the perovskite polymorph of KTaO3 ((111) orientation, film under +2% biaxial strain, in Cm, with pseudocubic a ≤ b ≤ c, single domain, 0 K, constant-strain (clamped)) was studied in r²SCAN+rVV10 with PBEsol's Born charges and ε∞ (remark: this method missed its lab check; functionals disagree over twofold along one direction; functionals disagree on how polar it is; the cell is polar, so this may be a frozen ferroelectric's response; the soft mode is very sensitive to the pseudopotentials), where its average total (electronic + ionic) dielectric constant equals 195, its static relative permittivity along the film normal equals 143, its static relative permittivity along the a axis equals 241, its static ε_r along b equals 241 and its c-axis static dielectric constant equals 103. Within r²SCAN+rVV10, the polar orthorhombic Pca21 phase of Hf0.5Zr0.5O2 with selenium on 1.56% of the anion sites (zero stress, one Hf16Zr16O63Se special quasirandom structure (SQS)) is found to have an orientationally averaged static dielectric constant, clamped cell of 23.6, a static dielectric constant for E ∥ a (long axis), clamped cell of 21.1, an ε_22^S (static) of 25.3 and a static k value along the polar c axis at fixed strain of 24.3. polar orthorhombic (Pca21) HfO2 with Sr on 6.25% of the cation sites and Nb on 12.5% of the cation sites (zero stress, one Hf26Nb4Sr2O64 special quasirandom structure (SQS)) was studied in DFT-LDA, where its orientationally averaged static dielectric constant, clamped cell equals 24.6, its static dielectric constant for E ∥ a (long axis), clamped cell equals 21.3, its ε_22^S (static) equals 28.3 and its static k value along the polar c axis at fixed strain equals 24.2. Within r²SCAN+rVV10 with PBEsol's Born charges and ε∞, an anatase TiO2/ZrO2 (100) superlattice (2 and 2 cation planes in turn, stress-free, space group P2/c, the ideal anatase cell's axes, single domain at 0 K and fixed strain) (remark: this method missed its lab check) is found to have an average total (electronic + ionic) dielectric constant of 36.6, a static dielectric constant perpendicular to the layers of 27.3, a static relative permittivity along the a axis of 27.3, a static ε_r along b of 57.1 and a c-axis static dielectric constant of 25.4. a Ruddlesden-Popper Sr5Ti4O13 supercell (2 f.u.) in which Zr replaces 2 of the Ti atoms (lowest arrangement found, stress-free, space group Cc, the ideal Ruddlesden-Popper cell's axes a ≤ b, single domain at 0 K and fixed strain) was studied in r²SCAN+rVV10 with PBEsol's Born charges and ε∞ (remark: this method missed its lab check; the cell is polar, so this may be a frozen ferroelectric's response), where its average total (electronic + ionic) dielectric constant equals 147, its static relative permittivity along the a axis equals 203, its static ε_r along b equals 203 and its c-axis static dielectric constant equals 34.5. Within GGA-PBEsol, tetragonal (P42/nmc) Hf0.5Zr0.5O2 with Sc on 3.12% of the cation sites and F on 1.56% of the anion sites (stress-free, one quasi-random Zr16Hf15ScO63F cell) (remark: the same calculation in r2SCAN+rVV10 missed its lab check; functionals disagree widely) is found to have an orientationally averaged static dielectric constant, clamped cell of 68.8, a minimum principal value of the static relative permittivity tensor at fixed strain of 19.0, an intermediate principal clamped static permittivity ε^S of 84.9 and a largest principal static dielectric constant at fixed strain of 102.5. tetragonal (P42/nmc) HfO2 with Y on 3.12% of the cation sites and V on 3.12% of the cation sites (stress-free, one quasi-random Hf30YVO64 cell) was studied in r2SCAN meta-GGA (remark: the same calculation in r2SCAN+rVV10 missed its lab check; the tetragonal cell is distorted, and is tetragonal only on average; the cell is held, and may deform if free; linear only in small fields), where its orientationally averaged static dielectric constant, clamped cell equals 33.7, its minimum principal value of the static relative permittivity tensor at fixed strain equals 18.8, its intermediate principal clamped static permittivity ε^S equals 38.3 and its largest principal static dielectric constant at fixed strain equals 44.1. Within r²SCAN+rVV10, Al-Mo co-doped m-HfO2 (P21/c), 6.25 cat% Al and 3.12 cat% Mo (zero stress, one Hf29Al2MoO64 special quasirandom structure (SQS)) is found to have an orientationally averaged static dielectric constant, clamped cell of 18.0, a minimum principal value of the static relative permittivity tensor at fixed strain of 14.7, an intermediate principal clamped static permittivity ε^S of 18.7 and a largest principal static dielectric constant at fixed strain of 20.7. Nd-doped, O-deficient tetragonal ZrO2 (P42/nmc) with Nd on 6.25% of cation sites and compensating vacancies on 1.56% of O sites (coherent with the (001) plane of the polar phase at 0% biaxial strain, in its own most stable orientation, one SQS supercell (Zr30Nd2O63)) was studied in DFT-LDA (remark: the same calculation in r2SCAN+rVV10 missed its lab check), where its orientationally averaged static dielectric constant, clamped cell equals 40.8, its clamped static out-of-plane κ for a fourfold axis lying in the film plane equals 47.4, its minimum principal value of the static relative permittivity tensor at fixed strain equals 22.4, its intermediate principal clamped static permittivity ε^S equals 43.9 and its largest principal static dielectric constant at fixed strain equals 56.1. Within DFT-LDA, perovskite (SrTiO3)_8 containing 2 Sr-site Nd and 2 Ti-site Al (one quasi-random cell, stress-free, space group Amm2, pseudocubic axes a ≤ b ≤ c, single domain at 0 K and fixed strain) (remark: the same calculation in r2SCAN+rVV10 missed its lab check; functionals disagree on whether it's polar; the cell is polar, so this may be a frozen ferroelectric's response; omits the quantum motion that keeps real SrTiO3 non-polar) is found to have an average total (electronic + ionic) dielectric constant of 155, a static relative permittivity along the a axis of 267, a static ε_r along b of 98.7 and a c-axis static dielectric constant of 98.7. HfO2:(Y,H) in the polar Pca2₁ phase, 3.12% cation-site Y and 1.56% anion-site H (zero stress, one Hf31YO63H special quasirandom structure (SQS)) was studied in DFT-LDA, where its orientationally averaged static dielectric constant, clamped cell equals 21.0, its static dielectric constant for E ∥ a (long axis), clamped cell equals 18.8, its ε_22^S (static) equals 23.0 and its static k value along the polar c axis at fixed strain equals 21.2. polar orthorhombic (Pca21) ZrO2 with Al on 3.12% of the cation sites and Cl on 1.56% of the anion sites (stress-free, one quasi-random Zr31AlO63Cl cell) was studied in HSE06 hybrid DFT, where its orientationally averaged static dielectric constant, clamped cell equals 25.3, its static dielectric constant for E ∥ a (long axis), clamped cell equals 20.5, its ε_22^S (static) equals 27.2 and its static k value along the polar c axis at fixed strain equals 28.3. Within GGA-PBEsol, Zn-substituted rocksalt CaO (1 Zn_Ca per 16-f.u. cell) (stress-free, space group Im-3m, pseudocubic axes a ≤ b ≤ c, single domain at 0 K and fixed strain) (remark: the same calculation in r2SCAN+rVV10 missed its lab check; a very soft mode makes the permittivity uncertain along one axis; functionals give different space groups) is found to have an average total (electronic + ionic) dielectric constant of 83.9, a static relative permittivity along the a axis of 83.9, a static ε_r along b of 83.9 and a c-axis static dielectric constant of 83.9. monoclinic (P21/c) ZrO2 with Se on 3.12% of the anion sites (stress-free, Zr32O62Se2 cell) was studied in r²SCAN+rVV10, where its orientationally averaged static dielectric constant, clamped cell equals 21.7, its minimum principal value of the static relative permittivity tensor at fixed strain equals 17.7, its intermediate principal clamped static permittivity ε^S equals 22.3 and its largest principal static dielectric constant at fixed strain equals 25.2. carbon-doped polar orthorhombic ZrO2 (space group Pca2_1), C on 1.56% of anion sites, compensating V_O on 1.56% of O sites (no external stress, supercell composition Zr32CO62) was studied in r²SCAN+rVV10, where its orientationally averaged static dielectric constant, clamped cell equals 27.3, its static dielectric constant for E ∥ a (long axis), clamped cell equals 21.4, its ε_22^S (static) equals 29.0 and its static k value along the polar c axis at fixed strain equals 31.6. Within r²SCAN+rVV10, polar o-ZrO2 with 6.25% of the cations replaced by Sn ((001) film, 0% biaxial strain, one Zr30Sn2O64 SQS) (remark: not checked against measurements) is found to have an orientationally averaged static dielectric constant, clamped cell of 25.0, a static relative permittivity ε_r along the film normal at constant strain of 27.7, an average ion-clamped dielectric constant ε_∞ of 5.03, a static dielectric constant for E ∥ a (long axis), clamped cell of 20.8, an ε_22^S (static) of 26.4 and a static k value along the polar c axis at fixed strain of 27.7. Within DFT-LDA, a (111) superlattice of perovskite CaTiO3 and CaHfO3 (3 and 1 cation planes in turn, stress-free, space group P21/c, pseudocubic axes a ≤ b ≤ c, single domain at 0 K and fixed strain) (remark: the same calculation in r2SCAN+rVV10 missed its lab check; r2SCAN+rVV10 overestimates undoped CaTiO3's permittivity) is found to have an average total (electronic + ionic) dielectric constant of 86.1, a static dielectric constant perpendicular to the layers of 76.9, a static relative permittivity along the a axis of 84.2, a static ε_r along b of 87.0 and a c-axis static dielectric constant of 87.0. perovskite SrHfO3 with 1 Zn substituting for Hf and 1 O vacancy per 8 formula units (0 K clamped monodomain response, lowest-energy atomic arrangement found, zero-stress geometry in P1, axes a_pc ≤ b_pc ≤ c_pc) was studied in GGA-PBEsol (remark: the same calculation in r2SCAN+rVV10 missed its lab check), where its average total (electronic + ionic) dielectric constant equals 26.6, its static relative permittivity along the a axis equals 28.7, its static ε_r along b equals 26.0 and its c-axis static dielectric constant equals 25.2. Al-substituted ZrO2 in the monoclinic P21/c structure (12.5% of cation sites, filled layer by layer in adjacent planes normal to the polar phase's c axis) with charge-balancing vacancies on 3.12% of the O sublattice (no external stress, supercell composition Zr28Al4O62) was studied in HSE06 hybrid DFT (remark: the monoclinic phase is strongly distorted), where its orientationally averaged static dielectric constant, clamped cell equals 18.6, its minimum principal value of the static relative permittivity tensor at fixed strain equals 16.1, its intermediate principal clamped static permittivity ε^S equals 18.5 and its largest principal static dielectric constant at fixed strain equals 21.3. Within GGA-PBEsol, Ruddlesden-Popper Ca4Hf3O10 ((001) film at +2% biaxial strain, space group P21/c, the ideal Ruddlesden-Popper cell's axes a ≤ b, single domain at 0 K and fixed strain) (remark: not checked against measurements; the Ruddlesden-Popper cell can't hold tilts that may lower it) is found to have an average total (electronic + ionic) dielectric constant of 27.8, a static relative permittivity along the film normal of 21.3, a static relative permittivity along the a axis of 31.2, a static ε_r along b of 31.2 and a c-axis static dielectric constant of 21.2. Within r2SCAN meta-GGA, polar o-HfO2 with 12.5% of the cations replaced by Y and 3.12% of the O sites left vacant as compensation ((111) film, -2% biaxial strain, one Hf28Y4O62 SQS) (remark: not checked against measurements) is found to have an orientationally averaged static dielectric constant, clamped cell of 21.3, a static relative permittivity ε_r along the film normal at constant strain of 22.3, an average ion-clamped dielectric constant ε_∞ of 4.57, a static dielectric constant for E ∥ a (long axis), clamped cell of 18.9, an ε_22^S (static) of 22.0 and a static k value along the polar c axis at fixed strain of 22.9. perovskite GdScO3 ((110) film at -2% biaxial strain, space group Pnma, pseudocubic axes a ≤ b, single domain at 0 K and fixed strain) was studied in DFT-LDA (remark: not checked against measurements), where its average total (electronic + ionic) dielectric constant equals 24.1, its static relative permittivity along the film normal equals 21.7, its static relative permittivity along the a axis equals 23.8, its static ε_r along b equals 23.8 and its c-axis static dielectric constant equals 24.8. monoclinic (P21/c) HfO2 where La occupies 6.25% of the cation sites and H occupies 3.12% of the anion sites (zero stress, one Hf30La2O62H2 special quasirandom structure (SQS)) was studied in DFT-LDA, where its orientationally averaged static dielectric constant, clamped cell equals 18.1, its minimum principal value of the static relative permittivity tensor at fixed strain equals 15.0, its intermediate principal clamped static permittivity ε^S equals 18.8 and its largest principal static dielectric constant at fixed strain equals 20.4. Ho-doped, O-deficient tetragonal Hf0.5Zr0.5O2 (P42/nmc) with Ho on 18.8% of cation sites and compensating vacancies on 4.69% of O sites (zero stress, one Hf13Zr13Ho6O61 special quasirandom structure (SQS)) was studied in r2SCAN meta-GGA (remark: the same calculation in r2SCAN+rVV10 missed its lab check; the tetragonal cell is distorted, and is tetragonal only on average; nearer to cubic than to tetragonal), where its orientationally averaged static dielectric constant, clamped cell equals 30.8, its minimum principal value of the static relative permittivity tensor at fixed strain equals 27.1, its intermediate principal clamped static permittivity ε^S equals 27.4 and its largest principal static dielectric constant at fixed strain equals 37.9. Sn-substituted HfO2 with the tetragonal P42/nmc structure and an Sn cation fraction of 6.25% (coherent with the (001) plane of the polar phase at 0% biaxial strain, in its own most stable orientation, one SQS supercell (Hf30Sn2O64)) was studied in GGA-PBEsol (remark: the same calculation in r2SCAN+rVV10 missed its lab check; the tetragonal cell is distorted, and is tetragonal only on average), where its orientationally averaged static dielectric constant, clamped cell equals 39.5, its clamped static out-of-plane κ for a fourfold axis lying in the film plane equals 54.9, its minimum principal value of the static relative permittivity tensor at fixed strain equals 18.2, its intermediate principal clamped static permittivity ε^S equals 45.3 and its largest principal static dielectric constant at fixed strain equals 54.9. Sr-doped m-Hf0.5Zr0.5O2 (P21/c), 6.25 cat% Sr, with 3.12% compensating O vacancies (coherent with the (001) plane of the polar phase at +2% biaxial strain, in its own most stable orientation, one SQS supercell (Hf15Zr15Sr2O62)) was studied in GGA-PBEsol (remark: not checked against measurements), where its orientationally averaged static dielectric constant, clamped cell equals 19.4, its low-frequency clamped dielectric constant normal to the film, long and twofold axes in-plane equals 21.7, its average ion-clamped dielectric constant ε_∞ equals 4.98, its minimum principal value of the static relative permittivity tensor at fixed strain equals 16.6, its intermediate principal clamped static permittivity ε^S equals 20.0 and its largest principal static dielectric constant at fixed strain equals 21.8. P42/nmc tetragonal Hf0.5Zr0.5O2:N (3.12% of anion sites) with charge-compensating V_O (1.56% of O sites) (coherent with the (001) plane of the polar phase at -2% biaxial strain, in its own most stable orientation, one SQS supercell (Hf16Zr16O61N2)) was studied in r²SCAN+rVV10 (remark: this method missed its lab check; the tetragonal cell is distorted, and is tetragonal only on average), where its orientationally averaged static dielectric constant, clamped cell equals 38.0, its clamped static out-of-plane κ for a fourfold axis lying in the film plane equals 55.1, its minimum principal value of the static relative permittivity tensor at fixed strain equals 19.5, its intermediate principal clamped static permittivity ε^S equals 38.9 and its largest principal static dielectric constant at fixed strain equals 55.7. Within GGA-PBEsol, a B1-SrO/B1-BaO (111) superlattice (repeat unit of 2 + 2 cation layers, cell fully relaxed in R-3m, pseudocubic a, b, c from shortest to longest, fixed-cell monodomain response at 0 K) (remark: not checked against measurements) is found to have an average total (electronic + ionic) dielectric constant of 39.1, a static dielectric constant perpendicular to the layers of 35.6, a static relative permittivity along the a axis of 39.1, a static ε_r along b of 39.1 and a c-axis static dielectric constant of 39.1.